Relaxed structures from a DFT study of Br on As's site in Al2SbAs (P-4m2)

They can include metastable forms and reference structures, such as a clean host or a free molecule. Learned potentials proposed many of the starting structures, and made any amorphous part.

A periodic cell (Al24As11BrSb12, charge +2), relaxed in r2SCAN+rVV10 with forces of up to 0.11 eV/Å left:
48
Lattice="-4.1789 -8.3578 -5.9181 4.1789 -8.3578 5.9181 -8.3578 4.1789 5.9181" pbc="T T T"
As -6.332 -6.265 -2.924
Al -2.099 -12.572 -1.597
Al -6.295 -8.393 -1.632
Al -6.299 -4.143 -1.624
Al -2.085 -8.668 -1.425
Al -2.093 -3.893 -1.434
Sb -4.23 -8.344 -0.008
Sb -8.38 -4.216 -0.001
Sb -4.234 -4.204 0.001
Al -0.288 -14.617 1.422
Al -8.097 -2.084 1.455
Al -4.193 -10.454 1.578
Al -0.041 -10.422 1.612
Al -8.311 -6.298 1.592
Al -4.15 -6.279 1.61
Al -0.018 -6.271 1.627
Al -4.159 -2.09 1.579
Al -0.017 -2.108 1.603
As -6.276 -10.443 2.934
As -10.429 -6.338 2.905
Br -10.426 -2.078 2.938
As -2.089 -2.118 2.949
As -2.12 -10.422 2.954
As -6.242 -6.293 2.956
As -2.088 -6.274 2.976
As -6.209 -2.096 3.006
Al -6.268 -12.506 4.29
Al -6.258 -8.383 4.297
Al -2.088 -8.354 4.33
Al 2.075 -8.328 4.324
Al -6.231 -4.219 4.307
Al -2.085 -4.187 4.324
Al -6.241 0.028 4.307
Sb -0.003 -8.36 5.922
Sb -8.337 -8.301 5.907
Sb -4.192 -8.311 5.921
Sb -8.3 -4.158 5.922
Sb -4.167 -4.175 5.918
Sb 0 -4.18 5.914
Sb -8.309 -0.024 5.924
Sb -4.171 -0.009 5.914
Sb -8.341 4.138 5.908
Al -0.037 -6.265 7.495
Al -4.156 -6.237 7.521
Al -4.187 -2.093 7.501
As -6.274 -6.207 8.833
As -2.091 -6.25 8.887
As -6.265 -2.093 8.866

A periodic cell (Al24As11BrSb12), relaxed in r2SCAN+rVV10:
48
Lattice="-4.1789 -8.3578 -5.9181 4.1789 -8.3578 5.9181 -8.3578 4.1789 5.9181" pbc="T T T"
Br -2.122 -6.27 -2.966
As -6.365 -6.29 -2.896
Al -2.097 -12.573 -1.614
Al -6.267 -8.402 -1.595
Al -6.274 -4.166 -1.598
Al -2.099 -8.629 -1.513
Al -2.1 -3.951 -1.518
Sb -4.164 -12.551 0.017
Sb -0.005 -12.526 -0.008
Sb -4.188 -8.363 0.021
Sb -8.363 -4.202 0.001
Sb -4.194 -4.2 0.022
Sb 0.006 -4.2 0.007
Al -0.318 -14.641 1.476
Al -8.082 -2.096 1.507
Al -4.184 -10.462 1.604
Al -0.04 -10.447 1.597
Al -8.305 -6.291 1.597
Al -4.141 -6.283 1.626
Al -0.01 -6.279 1.616
Al -4.129 -2.105 1.613
Al 0.009 -2.108 1.6
As -6.282 -10.459 2.945
As -10.414 -6.342 2.906
As -2.103 -10.448 2.967
As -6.24 -6.296 2.972
As -2.071 -6.274 2.988
As 2.086 -6.283 2.961
As -6.185 -2.105 3.019
As -2.046 -2.117 2.966
Al -6.274 -12.524 4.308
Al -6.267 -8.396 4.315
Al -2.074 -8.371 4.328
Al 2.075 -8.349 4.308
Al -6.253 -4.216 4.332
Al -2.069 -4.189 4.333
Al -6.263 0.009 4.33
Sb -4.175 -8.354 5.915
Sb 0.008 -8.377 5.938
Sb -8.352 -4.178 5.921
Sb -4.167 -4.188 5.923
Sb -4.173 -0.018 5.923
Sb -8.364 4.145 5.906
Al -4.181 -6.271 7.519
Al -0.052 -6.283 7.522
Al -4.195 -2.104 7.518
As -6.285 -6.224 8.826
As -2.123 -6.269 8.892

A periodic cell (Al24As11BrSb12, atomic moments summing to 0.6 μB), relaxed in r2SCAN+rVV10 with forces of up to 0.14 eV/Å left:
48
Lattice="-4.1789 -8.3578 -5.9181 4.1789 -8.3578 5.9181 -8.3578 4.1789 5.9181" pbc="T T T"
Sb -4.174 -8.35 -5.892
As -6.392 -6.278 -2.904
Br -2.478 -5.966 -2.92
Al -2.092 -8.622 -1.666
Al -2.109 -12.631 -1.634
Al -6.236 -8.401 -1.6
Al -6.31 -4.153 -1.586
Al -2.183 -3.88 -1.511
Sb -4.166 -12.544 0.009
Sb -8.321 -8.381 -0.002
Sb -4.136 -8.372 -0.021
Sb -8.363 -4.175 0.05
Sb -4.239 -4.158 0.051
Al -0.33 -14.566 1.489
Al -4.191 -10.441 1.589
Al -0.052 -10.401 1.565
Al -8.287 -6.304 1.593
Al -4.129 -6.294 1.588
Al -0.022 -6.292 1.554
Al -8.067 -2.104 1.628
Al -4.064 -2.065 1.617
Al 0.054 -2.136 1.555
As -10.402 -6.449 2.886
As -1.983 -2.113 2.948
As -6.27 -10.455 2.964
As -2.111 -10.437 2.96
As -6.212 -6.296 2.969
As -2.061 -6.271 2.961
As -6.07 -2.094 3.014
Al -6.259 -12.508 4.347
Al -6.237 -8.388 4.336
Al -2.096 -8.358 4.323
Al 2.084 -8.33 4.315
Al -6.221 -4.202 4.321
Al -2.056 -4.185 4.313
Al -6.233 0.001 4.324
Sb -8.37 -4.171 5.841
Sb -8.375 -0.035 5.847
Sb -0.001 -8.354 5.921
Sb -8.379 -8.311 5.88
Sb -4.141 -4.199 5.919
Sb -4.159 -8.391 5.954
Al -4.168 -6.277 7.514
Al -0.078 -6.269 7.518
Al -4.171 -2.11 7.508
As -6.294 -6.177 8.813
As -6.276 -2.137 8.83
As -2.121 -6.256 8.916

A periodic cell (Al24As11BrSb12, charge +1, atomic moments summing to 0.2 μB), relaxed in r2SCAN+rVV10:
48
Lattice="-4.1789 -8.3578 -5.9181 4.1789 -8.3578 5.9181 -8.3578 4.1789 5.9181" pbc="T T T"
As -6.347 -6.272 -2.922
Al -2.095 -12.565 -1.609
Al -6.282 -8.389 -1.62
Al -6.289 -4.152 -1.619
Al -2.086 -8.644 -1.474
Al -2.096 -3.912 -1.477
Sb -4.174 -12.537 0
Sb -4.208 -8.349 0
Sb -8.37 -4.2 -0.003
Sb -4.218 -4.194 0.006
Al -0.288 -14.622 1.451
Al -8.101 -2.083 1.481
Al -4.193 -10.451 1.585
Al -0.036 -10.43 1.606
Al -8.309 -6.288 1.588
Al -4.148 -6.274 1.609
Al -0.011 -6.269 1.621
Al -4.151 -2.091 1.591
Al -0.002 -2.101 1.603
As -6.282 -10.445 2.938
As -10.419 -6.336 2.903
Br -10.432 -2.079 2.938
As -2.113 -10.431 2.953
As -6.242 -6.288 2.958
As -2.082 -6.268 2.974
As -6.205 -2.094 3.008
As -2.072 -2.11 2.951
Al -6.272 -12.51 4.298
Al -6.264 -8.382 4.302
Al -2.083 -8.356 4.321
Al 2.077 -8.335 4.313
Al -6.243 -4.211 4.316
Al -2.081 -4.181 4.322
Al -6.254 0.025 4.315
Sb 0.001 -8.362 5.924
Sb -8.351 -8.318 5.906
Sb -4.183 -8.327 5.913
Sb -8.323 -4.165 5.923
Sb -4.168 -4.176 5.916
Sb -8.33 -0.014 5.926
Sb -4.172 -0.008 5.913
Sb -8.352 4.148 5.906
Al -0.045 -6.267 7.501
Al -4.17 -6.249 7.516
Al -4.194 -2.092 7.505
As -6.276 -6.211 8.83
As -2.108 -6.253 8.884
As -6.267 -2.093 8.874

A periodic cell (Al24As11BrSb12, charge +2), relaxed in r2SCAN+rVV10:
48
Lattice="-4.1789 -8.3578 -5.9181 4.1789 -8.3578 5.9181 -8.3578 4.1789 5.9181" pbc="T T T"
As -6.358 -6.267 -2.928
Al -2.124 -12.602 -1.613
Al -6.307 -8.396 -1.636
Al -6.308 -4.154 -1.607
Al -2.108 -3.977 -1.503
Al -2.097 -8.852 -1.318
Sb -4.249 -8.354 -0.004
Sb -8.4 -4.201 0.014
Sb -4.221 -4.211 -0.009
Sb 0.002 -0.032 0.006
Al -0.324 -14.603 1.416
Al -8.098 -2.059 1.437
Al -4.207 -10.463 1.587
Al -0.041 -10.445 1.617
Al -8.318 -6.297 1.589
Al -4.165 -6.279 1.609
Al -0.025 -6.273 1.616
Al -4.164 -2.102 1.574
Al -0.047 -2.12 1.588
As -6.288 -10.453 2.944
As -10.453 -6.377 2.885
Br -10.449 -1.961 2.936
As -2.127 -10.438 2.957
As -6.254 -6.297 2.96
As -2.095 -6.275 2.965
As -6.224 -2.095 2.996
As -2.102 -2.124 2.953
Al -6.286 -12.516 4.302
Al -6.272 -8.39 4.302
Al -2.09 -8.356 4.313
Al 2.062 -8.348 4.337
Al -6.239 -4.217 4.302
Al -2.102 -4.196 4.326
Al -6.256 0.02 4.317
Sb -0.022 -8.365 5.928
Sb -8.372 -8.308 5.883
Sb -4.189 -8.303 5.902
Sb -8.302 -4.173 5.925
Sb -4.182 -4.176 5.92
Sb -0.015 -4.184 5.912
Sb -8.347 -0.032 5.905
Sb -4.179 -0.009 5.913
Al -0.067 -6.267 7.496
Al -4.183 -6.24 7.522
Al -4.196 -2.093 7.5
As -6.287 -6.218 8.848
As -2.116 -6.259 8.893
As -6.277 -2.124 8.863

A periodic cell (Al24As11BrSb12, charge +2), relaxed in r2SCAN+rVV10 with forces of up to 0.14 eV/Å left:
48
Lattice="-4.1789 -8.3578 -5.9181 4.1789 -8.3578 5.9181 -8.3578 4.1789 5.9181" pbc="T T T"
As -6.342 -6.262 -2.919
Al -2.109 -12.571 -1.609
Al -6.29 -8.391 -1.622
Al -6.293 -4.145 -1.603
Al -2.079 -8.757 -1.375
Al -2.088 -3.875 -1.43
Sb -4.173 -12.537 0.003
Sb -8.331 -8.375 0.02
Sb -4.223 -8.344 -0.004
Sb -8.361 -4.209 0.031
Sb -4.217 -4.205 0.002
Al -0.339 -14.606 1.393
Al -8.149 -2.073 1.496
Al -4.185 -10.453 1.587
Al -0.045 -10.429 1.608
Al -8.286 -6.302 1.605
Al -4.143 -6.276 1.616
Al -0.023 -6.27 1.624
Al -4.158 -2.097 1.59
Al -0.028 -2.104 1.591
As -10.433 -6.348 2.887
As -6.258 -10.446 2.961
As -2.112 -10.428 2.965
As -6.221 -6.293 2.982
As -2.086 -6.274 2.984
As -6.224 -2.101 3.005
As -2.084 -2.115 2.958
Br -10.363 -2.044 2.957
Al -6.248 -12.508 4.323
Al -6.238 -8.387 4.326
Al -2.077 -8.355 4.336
Al 2.063 -8.329 4.323
Al -6.203 -4.215 4.329
Al -2.08 -4.186 4.332
Al -6.222 0.013 4.335
Sb -0.001 -8.363 5.939
Sb -8.354 -8.3 5.888
Sb -4.165 -8.314 5.934
Sb -8.291 -4.158 5.919
Sb -4.147 -4.18 5.944
Sb -8.313 -0.025 5.919
Sb -8.352 4.148 5.901
Al -0.052 -6.263 7.507
Al -4.146 -6.245 7.537
Al -4.171 -2.098 7.526
As -6.28 -6.203 8.833
As -2.087 -6.258 8.921
As -6.269 -2.095 8.865

A periodic cell (Al24As11BrSb12, charge +1, atomic moments summing to 0.2 μB), relaxed in r2SCAN+rVV10 with forces of up to 0.15 eV/Å left:
48
Lattice="-4.1789 -8.3578 -5.9181 4.1789 -8.3578 5.9181 -8.3578 4.1789 5.9181" pbc="T T T"
As -6.369 -6.247 -2.91
Al -2.099 -12.544 -1.617
Al -6.281 -8.372 -1.616
Al -6.284 -4.123 -1.605
Al -2.083 -8.604 -1.49
Al -2.076 -3.915 -1.505
Sb -4.171 -12.522 -0.002
Sb -8.352 -8.347 -0.007
Sb -4.2 -8.326 -0.008
Sb -8.37 -4.169 0.005
Sb -4.195 -4.178 -0.005
Al -0.377 -14.604 1.397
Al -8.14 -2.052 1.505
Al -4.19 -10.431 1.577
Al -0.044 -10.413 1.604
Al -8.317 -6.267 1.582
Al -4.151 -6.254 1.606
Al -0.014 -6.257 1.617
Al -4.154 -2.077 1.586
Al -0.009 -2.085 1.602
As -6.282 -10.426 2.927
As -10.426 -6.311 2.901
As -2.117 -10.411 2.954
As -6.249 -6.268 2.952
As -2.085 -6.251 2.973
Br -10.384 -2.092 2.955
As -6.213 -2.076 2.999
As -2.077 -2.09 2.951
Al -6.265 -12.486 4.294
Al -6.263 -8.365 4.294
Al -2.082 -8.338 4.323
Al 2.07 -8.318 4.308
Al -6.25 -4.191 4.31
Al -2.078 -4.163 4.32
Al -6.255 0.04 4.312
Sb -8.353 -8.293 5.896
Sb -4.188 -8.307 5.912
Sb 0.001 -8.343 5.926
Sb -8.326 -4.151 5.923
Sb -4.17 -4.154 5.907
Sb -8.329 0.001 5.928
Al -4.178 -6.224 7.508
Al -0.059 -6.248 7.504
Al -4.198 -2.075 7.502
As -6.283 -6.195 8.823
As -2.121 -6.234 8.885
As -6.27 -2.075 8.871
Sb -4.177 -4.202 11.814

A periodic cell (Al24As11BrSb12, charge +1, atomic moments summing to 0.2 μB), relaxed in r2SCAN+rVV10:
48
Lattice="-4.1789 -8.3578 -5.9181 4.1789 -8.3578 5.9181 -8.3578 4.1789 5.9181" pbc="T T T"
As -6.37 -6.308 -2.94
Br -2.327 -6.266 -2.931
Al -2.137 -12.583 -1.606
Al -6.316 -8.411 -1.627
Al -6.368 -4.195 -1.615
Al -2.151 -8.613 -1.485
Al -2.18 -3.989 -1.49
Sb -0.031 -12.528 -0.016
Sb -4.252 -8.369 0.003
Sb -8.444 -4.233 -0.001
Sb -4.285 -4.195 0.003
Al -7.392 -2.097 0.984
Al -0.3 -14.652 1.461
Al -4.217 -10.472 1.587
Al -0.093 -10.445 1.588
Al -8.329 -6.303 1.59
Al -4.17 -6.279 1.593
Al -0.038 -6.27 1.58
Al -4.137 -2.103 1.604
Al -0.009 -2.125 1.563
As -6.311 -10.461 2.933
As 2.026 -10.421 2.915
As -10.447 -6.339 2.903
As -2.097 -6.263 2.943
As 2.054 -6.289 2.935
As -2.05 -2.127 2.942
As -2.156 -10.448 2.973
As -6.262 -6.305 2.952
As -6.144 -2.11 3.051
Al -6.312 -12.527 4.282
Al -6.303 -8.401 4.295
Al 2.021 -8.35 4.32
Al -2.15 -8.341 4.309
Al -6.261 -4.237 4.314
Al -2.105 -4.196 4.31
Al -6.271 0.023 4.3
Sb -0.061 -8.387 5.913
Sb 4.148 -8.401 5.884
Sb -4.243 -8.316 5.904
Sb -8.37 -4.175 5.885
Sb -4.192 -4.198 5.918
Sb -0.031 -4.198 5.918
Sb -8.375 -0.033 5.865
Sb -4.206 -0.019 5.914
Al -4.209 -6.265 7.52
Al -0.063 -6.294 7.485
Al -4.222 -2.108 7.49
As -2.13 -6.266 8.866

A periodic cell (Al24As11BrSb12, atomic moments summing to 0.6 μB), relaxed in r2SCAN+rVV10 with forces of up to 0.10 eV/Å left:
48
Lattice="-4.1789 -8.3578 -5.9181 4.1789 -8.3578 5.9181 -8.3578 4.1789 5.9181" pbc="T T T"
As -6.322 -6.297 -2.921
Br -2.3 -6.253 -2.911
Al -2.094 -12.609 -1.613
Al -2.124 -8.605 -1.597
Al -6.248 -8.4 -1.598
Al -6.34 -4.187 -1.568
Al -2.159 -3.956 -1.568
Sb -4.158 -12.554 0.014
Sb -0.007 -12.532 0.002
Sb -4.169 -8.378 0.015
Sb -8.434 -4.197 0.047
Sb -4.223 -4.177 0.021
Sb -0.017 -0.037 -0.01
Al -7.095 -2.1 0.825
Al -0.224 -14.646 1.501
Al -4.18 -10.463 1.604
Al -0.052 -10.426 1.587
Al -8.289 -6.302 1.597
Al -4.121 -6.277 1.595
Al -0.002 -6.277 1.563
Al -4.06 -2.099 1.638
Al 0.053 -2.142 1.565
As -6.287 -10.46 2.944
As -10.401 -6.402 2.909
As -2.115 -10.448 2.983
As -6.218 -6.303 2.958
As -2.049 -6.263 2.954
As -6.091 -2.102 3.05
As -1.976 -2.118 2.966
Al -6.29 -12.519 4.309
Al -6.271 -8.399 4.315
Al -2.126 -8.338 4.336
Al 2.058 -8.335 4.308
Al -6.245 -4.226 4.318
Al -2.056 -4.193 4.324
Al -6.255 0.018 4.315
Sb -0.014 -8.383 5.929
Sb -4.219 -8.345 5.944
Sb -8.376 -4.18 5.869
Sb -4.16 -4.197 5.913
Sb -8.381 -0.029 5.858
Sb -4.165 -0.012 5.91
Al -4.165 -6.261 7.523
Al -0.02 -6.29 7.509
Al -4.192 -2.105 7.495
As -6.288 -6.186 8.824
As -6.271 -2.115 8.848
As -2.093 -6.261 8.885

A periodic cell (Al24As11BrSb12, atomic moments summing to 0.6 μB), relaxed in r2SCAN+rVV10:
48
Lattice="-4.1789 -8.3578 -5.9181 4.1789 -8.3578 5.9181 -8.3578 4.1789 5.9181" pbc="T T T"
Sb -4.161 -8.368 -5.87
As -6.382 -6.294 -2.9
Br -2.496 -5.916 -2.922
Al -2.104 -12.638 -1.612
Al -2.076 -8.611 -1.645
Al -6.234 -8.406 -1.585
Al -6.307 -4.169 -1.583
Al -2.17 -3.888 -1.472
Sb -4.164 -12.553 0.03
Sb -8.318 -8.389 0.017
Sb -4.133 -8.378 -0.004
Sb -8.354 -4.189 0.054
Sb -4.242 -4.161 0.06
Al -0.335 -14.573 1.484
Al -4.186 -10.445 1.604
Al -0.035 -10.412 1.591
Al -8.294 -6.31 1.61
Al -4.132 -6.297 1.599
Al -0.012 -6.301 1.578
Al -8.078 -2.121 1.646
Al -4.06 -2.074 1.635
Al 0.067 -2.146 1.592
As -10.393 -6.457 2.923
As -6.271 -10.465 2.978
As -2.102 -10.446 2.975
As -6.214 -6.301 2.983
As -2.061 -6.271 2.973
As -6.067 -2.109 3.021
As -1.977 -2.119 2.967
Al -2.094 -8.361 4.334
Al 2.094 -8.347 4.335
Al -6.219 -4.208 4.337
Al -2.054 -4.192 4.333
Al -6.222 -0.014 4.335
Al -6.253 -12.522 4.361
Al -6.233 -8.396 4.351
Sb 0.004 -8.369 5.93
Sb -8.373 -8.312 5.894
Sb -8.359 -4.183 5.872
Sb -4.142 -4.208 5.934
Sb -8.356 -0.044 5.872
Sb -4.154 -8.405 5.962
Al -4.165 -6.292 7.522
Al -0.073 -6.284 7.53
Al -4.174 -2.12 7.522
As -6.281 -6.201 8.842
As -2.118 -6.269 8.93
As -6.272 -2.15 8.859

A periodic cell (Al48As23BrSb24, atomic moments summing to 0.6 μB), relaxed in r2SCAN+rVV10:
96
Lattice="0 8.3578 11.8363 8.3578 -12.5367 0 8.3578 12.5367 0" pbc="T T T"
Sb 4.206 -0.025 0.011
Sb 12.54 0.007 0.002
Sb 4.196 4.136 0.035
Sb 0.038 0.008 0.051
Al 8.038 -10.371 1.476
Al 8.321 -6.23 1.575
Al 4.202 -2.125 1.584
Al 8.364 -2.077 1.569
Al 12.545 -2.092 1.583
Al 4.413 2.03 1.63
Al 8.463 2.092 1.576
Al 12.508 2.091 1.583
Al 4.21 6.262 1.573
Al 8.365 6.255 1.576
Al 12.523 6.253 1.584
Al 8.361 10.414 1.602
As 10.438 -6.121 2.894
As 10.448 -2.055 2.934
As 10.439 6.188 2.948
As 10.461 10.251 2.919
As 6.252 -6.26 2.958
As 6.286 -2.095 2.953
As 6.456 2.085 2.977
As 10.49 2.065 2.971
As 14.521 2.089 3.007
As 6.284 6.271 2.954
As 6.269 10.436 2.957
Br 1.605 2.466 3.094
Al 6.272 -4.173 4.328
Al 10.445 -4.096 4.323
Al 6.308 -0.006 4.312
Al 10.464 -0.007 4.321
Al 14.631 -0.03 4.333
Al 10.444 4.135 4.316
Al 6.305 4.178 4.299
Al 14.587 4.206 4.331
Al 10.451 8.236 4.324
Al 6.278 8.35 4.328
Al 10.445 12.27 4.282
Al 1.986 4.557 4.451
Sb 8.359 -4.171 5.929
Sb 4.175 -0.004 5.859
Sb 8.379 -0.013 5.926
Sb 12.542 -0.01 5.927
Sb 4.163 4.166 5.85
Sb 8.366 4.169 5.923
Sb 12.514 4.185 5.938
Sb 4.177 8.36 5.915
Sb 8.365 8.36 5.926
Sb 12.537 8.352 5.919
Sb 8.382 12.524 5.903
Sb 16.633 4.236 5.985
Al 8.364 -2.09 7.528
Al 4.145 2.077 7.457
Al 8.37 2.077 7.511
Al 12.546 2.083 7.515
Al 4.178 6.255 7.486
Al 8.368 6.261 7.504
Al 12.54 6.278 7.527
Al 4.189 10.439 7.522
Al 8.349 10.455 7.522
Al 12.545 10.46 7.491
Al 8.381 14.614 7.492
Al 8.337 -6.222 7.572
As 6.241 2.094 8.817
As 6.268 6.248 8.841
As 6.27 -2.097 8.88
As 10.455 -2.099 8.884
As 10.457 2.071 8.893
As 2.1 6.278 8.885
As 10.448 6.268 8.88
As 14.609 6.29 8.915
As 6.261 10.431 8.892
As 10.456 10.451 8.861
As 6.287 14.622 8.851
As 10.454 14.632 8.863
Al 6.235 0.02 10.184
Al 2.095 4.179 10.233
Al 6.255 4.167 10.195
Al 10.454 4.173 10.238
Al 14.63 4.168 10.219
Al 6.26 8.325 10.224
Al 10.455 8.359 10.228
Al 6.257 12.537 10.23
Al 10.445 12.539 10.219
Al 10.481 -0.026 10.255
Al 2.125 8.371 10.257
Al 14.645 8.371 10.268
Sb 8.329 0.065 11.781
Sb 4.188 4.156 11.818
Sb 8.338 4.197 11.802
Sb 12.548 4.173 11.826
Sb 8.361 8.368 11.814
Sb 8.357 12.533 11.814
Sb 12.534 12.531 11.819
Sb 8.353 16.705 11.817

A periodic cell (Al48As23BrSb24, charge +1, atomic moments summing to 0.2 μB), relaxed in r2SCAN+rVV10:
96
Lattice="0 8.3578 11.8363 8.3578 -12.5367 0 8.3578 12.5367 0" pbc="T T T"
Sb 4.162 -0.04 0.001
Sb 8.367 12.502 -0.001
Al 8.062 -10.444 1.439
Al 4.446 2.093 1.45
Al 8.332 -6.233 1.599
Al 4.203 -2.123 1.602
Al 8.366 -2.082 1.584
Al 12.528 -2.083 1.582
Al 8.392 2.092 1.584
Al 12.491 2.094 1.58
Al 4.202 6.303 1.599
Al 8.363 6.268 1.589
Al 12.526 6.264 1.585
Al 8.333 10.417 1.601
As 10.445 -6.153 2.92
As 10.446 -2.052 2.949
Br 2.11 2.099 2.942
As 10.444 10.333 2.923
As 6.251 -6.257 2.957
As 6.282 -2.1 2.958
As 6.328 2.091 3
As 10.44 2.092 2.972
As 14.551 2.092 3.001
As 10.444 6.235 2.953
As 6.277 6.28 2.96
As 6.251 10.438 2.956
Al 6.265 -4.179 4.332
Al 10.444 -4.107 4.327
Al 6.29 -0.028 4.322
Al 10.444 0.011 4.319
Al 14.601 -0.028 4.32
Al 6.287 4.207 4.325
Al 10.445 4.17 4.321
Al 14.598 4.209 4.324
Al 10.443 8.288 4.333
Al 6.266 8.359 4.332
Al 2.092 4.483 4.43
Al 10.449 12.223 4.442
Sb 8.355 -4.178 5.922
Sb 4.205 0.004 5.924
Sb 8.363 0 5.926
Sb 12.525 0.001 5.925
Sb 4.199 4.179 5.923
Sb 8.363 4.181 5.926
Sb 12.523 4.181 5.928
Sb 16.691 4.184 5.914
Sb 4.172 8.359 5.92
Sb 8.353 8.362 5.927
Sb 12.532 8.36 5.923
Sb 8.327 12.541 5.92
Al 8.351 -6.26 7.52
Al 8.35 -2.092 7.512
Al 4.162 2.092 7.523
Al 8.357 2.09 7.514
Al 12.535 2.089 7.513
Al 4.181 6.278 7.52
Al 8.357 6.273 7.515
Al 12.533 6.271 7.515
Al 4.185 10.444 7.511
Al 8.35 10.445 7.524
Al 12.539 10.442 7.522
Al 8.376 14.632 7.515
As 6.271 -2.093 8.884
As 10.445 -2.092 8.866
As 6.26 2.095 8.869
As 10.444 2.088 8.883
As 2.086 6.269 8.877
As 6.266 6.276 8.876
As 10.444 6.27 8.877
As 14.621 6.265 8.877
As 6.259 10.446 8.888
As 10.443 10.453 8.874
As 6.274 14.63 8.859
As 10.444 14.631 8.887
Al 6.256 0.003 10.224
Al 10.446 -0.014 10.218
Al 2.086 4.186 10.244
Al 6.264 4.184 10.226
Al 10.446 4.181 10.237
Al 14.626 4.176 10.225
Al 2.088 8.368 10.219
Al 6.273 8.357 10.239
Al 10.445 8.359 10.231
Al 14.619 8.352 10.232
Al 6.276 12.544 10.225
Al 10.441 12.534 10.237
Sb 8.362 0.042 11.829
Sb 4.179 4.17 11.827
Sb 8.349 4.192 11.825
Sb 12.539 4.19 11.824
Sb 8.357 8.365 11.833
Sb 12.534 8.365 11.83
Sb 8.35 12.539 11.834
Sb 12.532 12.538 11.827
Sb 4.168 12.579 11.829
Sb 8.347 16.709 11.828

A periodic cell (Al48As23BrSb24, charge +2), relaxed in r2SCAN+rVV10:
96
Lattice="0 8.3578 11.8363 8.3578 -12.5367 0 8.3578 12.5367 0" pbc="T T T"
Sb 8.357 4.189 0.002
Sb 12.531 4.184 -0.001
Al 8.042 -10.443 1.407
Al 4.458 2.092 1.429
Al 8.322 -6.231 1.604
Al 4.211 -2.118 1.604
Al 8.366 -2.086 1.586
Al 12.526 -2.087 1.586
Al 8.392 2.092 1.578
Al 12.491 2.089 1.577
Al 4.21 6.305 1.601
Al 8.365 6.273 1.593
Al 12.523 6.27 1.592
Al 8.323 10.416 1.607
As 10.445 -6.194 2.92
As 10.447 10.374 2.922
As 6.249 -6.253 2.959
As 6.283 -2.1 2.958
As 10.445 -2.069 2.95
Br 2.105 2.105 2.956
As 6.323 2.092 2.993
As 10.442 2.093 2.971
As 14.56 2.092 2.995
As 6.281 6.282 2.959
As 10.444 6.252 2.957
As 6.249 10.436 2.958
Al 6.263 -4.176 4.334
Al 10.442 -4.124 4.333
Al 6.299 -0.028 4.314
Al 10.445 0.004 4.322
Al 14.592 -0.029 4.313
Al 6.299 4.21 4.317
Al 10.443 4.178 4.329
Al 14.591 4.213 4.316
Al 10.443 8.308 4.341
Al 6.267 8.359 4.333
Al 2.09 4.5 4.504
Al 10.448 12.203 4.52
Sb 8.353 -4.176 5.916
Sb 4.231 0.008 5.935
Sb 8.365 -0.001 5.923
Sb 12.527 -0.001 5.923
Sb 4.226 4.173 5.932
Sb 8.362 4.187 5.93
Sb 12.527 4.186 5.927
Sb 16.667 4.171 5.928
Sb 4.176 8.361 5.913
Sb 8.353 8.359 5.922
Sb 12.535 8.36 5.921
Sb 8.306 12.546 5.931
Al 8.352 -6.25 7.521
Al 8.35 -2.091 7.511
Al 4.163 2.092 7.542
Al 8.358 2.09 7.511
Al 12.535 2.09 7.511
Al 4.182 6.289 7.522
Al 8.357 6.276 7.523
Al 12.531 6.276 7.519
Al 4.183 10.445 7.509
Al 8.35 10.435 7.529
Al 12.542 10.433 7.531
Al 8.37 14.629 7.541
As 6.275 -2.085 8.887
As 10.445 -2.089 8.864
As 6.267 2.095 8.871
As 10.446 2.087 8.876
As 2.087 6.269 8.874
As 6.264 6.266 8.88
As 10.445 6.268 8.879
As 14.623 6.265 8.876
As 6.258 10.453 8.885
As 10.445 10.457 8.873
As 6.266 14.631 8.872
As 10.445 14.632 8.893
Al 6.249 0.009 10.233
Al 10.446 -0.011 10.213
Al 2.087 4.191 10.248
Al 6.265 4.18 10.241
Al 10.445 4.178 10.236
Al 14.625 4.18 10.239
Al 2.087 8.372 10.212
Al 6.28 8.357 10.232
Al 10.444 8.36 10.228
Al 14.611 8.354 10.23
Al 6.281 12.545 10.235
Al 10.443 12.534 10.244
Sb 8.365 0.057 11.823
Sb 4.178 4.173 11.83
Sb 8.357 4.188 11.826
Sb 12.534 4.189 11.824
Sb 4.167 8.312 11.824
Sb 8.361 8.358 11.83
Sb 12.531 8.355 11.827
Sb 4.167 12.587 11.826
Sb 8.354 16.711 11.829
Sb 8.366 20.844 11.825
